Within r2SCAN, NaTl3Br4 (space group Cmmm) is found to have a lowest optical phonon at the zone centre (negative if imaginary) of 21.93 cm⁻¹, a mean electronic relative permittivity of 4.128 and a long-wavelength refractive index (mean over directions) of 2.032.
Ca4GeSe5 (space group #79) was studied in PBEsol, where its long-wavelength refractive index (mean over directions) equals 2.750 and its birefringence (extraordinary less ordinary index) equals 0.148.
Cu2LaLuO2Se2 (space group #99) was studied in PBEsol (remark: doubtful), where its mean electronic relative permittivity equals 8.601 and its long-wavelength refractive index (mean over directions) equals 2.933.
WMoIrCo (space group Pmmm) was studied in r2SCAN, where its density equals 15.91 g/cm³, its mean distance to the nearest neighbour equals 2.688 Å, its lattice constant a equals 3.797 Å, its lattice constant b equals 3.804 Å, its lattice constant c equals 3.836 Å and its mean distance from the Co site to its 12 nearest neighbours equals 2.696 Å.
Within r2SCAN, Al4AuZn (space group #141) is found to have a density of 5.825 g/cm³, a mean distance to the nearest neighbour of 2.567 Å, a lattice constant a of 5.934 Å, a lattice constant c of 11.99 Å and a mean distance from the Au site to its 8 nearest neighbours of 2.596 Å.
Ca4FH7 (space group #215) was studied in PBEsol (remark: doubtful), where its mean electronic relative permittivity equals 4.154 and its long-wavelength refractive index (mean over directions) equals 2.038.
Within DD-r²SCANH, BaBiRb (space group #129) is found to have a calculated smallest direct gap of 1.529 eV.
AgC2CuV4 (space group #187) was studied in WC, where its volume equals 11.8 Å³ per atom.
RbScSe2 (space group #164) was studied in LDA, where its mean electron effective mass equals 0.71 electron masses.
SrCaZr2O6 (space group Imm2) was studied in rigid-ion Morse (force field) (remark: without LO-TO splitting), where its highest zone-center phonon frequency equals 928 cm⁻¹.
HgMgPbSnTe4 (space group #10) was studied in r2SCAN, where its mean distance from Sn to its 6 nearest neighbours equals 3.086 Å and its mean distance from Mg to its 6 nearest neighbours equals 3.048 Å.
InBiS2 (space group C2/m) was studied in HSE06, where its density of states within about 0.4 eV of the Fermi level equals 0.125 states/eV per atom.
Within r²SCAN+D4, Ba3MgO4 (space group #221) is found to have a volume of 19.0 Å³ per atom.
Within HISS, Al4Cu (space group #166) (remark: without LO-TO splitting) is found to have a highest zone-center phonon frequency of 328 cm⁻¹.
AgCuSr (space group #187) was studied in r2SCAN, where its volume equals 24.4 Å³ per atom.
Ga4MgO7 (space group #15) (at 1.5 GPa) was studied in HSE06, where its calculated band gap equals 4.57 eV.